| Compound | Symmetry | Theory | Result |
|---|---|---|---|
| BaCuB2O5 | C2 | r²SCAN0 | theoretical minimum direct band gap 5.86 eV |
| rutile-type IrO₂ | - | RPBE | spin magnetic moment μ_S on the iridium atom 0.00 μ_B |